Computed values

Q: What does DFT-PBEsol give for Al₂InGaO₆ [P-6m2, hexagonal] (remark: doubtful)?
A: The reciprocal of the direction-averaged inverse hole effective mass is 1.834 mₑ.

Task: estimate the DFT-PBEsol result for Mg₄S₂SeTe [Imma, orthorhombic] (Imma ordering, 62% unlike pairs).
Answer: reciprocal of the direction-averaged inverse hole effective mass 0.326 mₑ, maximum zone-centre vibrational frequency of the computational cell 347.2 cm^-1 and energy relative to the Cmmm ordering -20.01 meV atom⁻¹

Task: estimate the DFT-PBE result for LiBiTi₂O₆ [R3, rhombohedral] ((0001) in-plane biaxial strain of -1.5%).
Answer: reciprocal of the direction-averaged inverse hole effective mass 1.902 mₑ

Task: estimate the WC result for SiSn [R3m, rhombohedral] (remark: doubtful: the gap is so narrow that the bands may be inverted).
Answer: reciprocal of the direction-averaged inverse hole effective mass 0.062 mₑ

Q: What does DFT (LDA) give for β-GaN ((110) in-plane biaxial strain of +3%)?
A: The reciprocal of the direction-averaged inverse hole effective mass is 0.323 mₑ, the E(ε) − E(0) is 26.08 meV atom⁻¹ and the ⟨σ∥⟩ (tension positive) is 12.14 GPa.
In experiments on unstrained GaN (wurtzite, P63mc), the hole mass is 0.8 m_e (approximate).

Q: What does DFT (LDA) give for PbSrSn₂O₆ [P4/mmm, tetragonal] (remark: doubtful)?
A: The reciprocal of the direction-averaged inverse hole effective mass is 1.311 mₑ.

Task: estimate the DFT-PBEsol result for SnGeTi₂O₈ [Pmmm, orthorhombic].
Answer: reciprocal of the direction-averaged inverse hole effective mass 1.615 mₑ

Q: What does PBE+D3(BJ) give for low quartz (SiO₂) ((0001) in-plane biaxial strain of +1.5%) (remark: doubtful)?
A: The reciprocal of the direction-averaged inverse hole effective mass is 2.968 mₑ.

Task: estimate the DFT (LDA) result for TiSiO₄ [P6₃mc, hexagonal] (remark: doubtful).
Answer: reciprocal of the direction-averaged inverse hole effective mass 1.745 mₑ

Q: What does DFT-PBE give for GeSn₂N₄ [Pm, monoclinic] (remark: doubtful)?
A: The reciprocal of the direction-averaged inverse hole effective mass is 2.228 mₑ.

Q: What does TPSS give for Sc₂TaNbO₈ [P2, monoclinic] (remark: doubtful)?
A: The reciprocal of the direction-averaged inverse hole effective mass is 2.801 mₑ.

Task: estimate the DFT-PBEsol result for KCuO [I4/mmm, tetragonal] (remark: doubtful).
Answer: reciprocal of the direction-averaged inverse hole effective mass 4.148 mₑ